{"compound": "wolframite-type scandium tantalate", "system": "O(i)", "method": "r2SCAN with HSE06 band edges", "PL peak position for radiative hole capture by the -1 charge state [eV]": 0.91, "free-to-bound emission linewidth at 300 K (hole capture in charge state -1) [eV]": 0.84}
{"compound": "BaSi6ON8", "space_group": "Imm2", "system": "F on O's site", "method": "r2SCAN with HSE06 band edges", "remark": "further charges may be stable", "PL peak position for radiative hole capture by the -1 charge state [eV]": 0.91}